{"compound": "amorphous InGaZnO4 generated with a cooling rate of 3 K/ps", "system": "Ga atom (bonded to 4 O; 2.77 Å from the defect) at an O vacancy holding one H (charge +1; as H on metal; the missing O was bonded to 1 In, 1 Ga and 1 Zn; nearest metals In at 1.7 Å, Ga at 2.1 Å, Zn at 2.2 Å, Zn at 2.8 Å and Ga at 3.0 Å)", "method": "HSE06 on r²SCAN geometries", "remark": "such values missed their lab check; a learned potential made the glass", "gallium-71 quadrupolar coupling C_Q [MHz]": 30.7}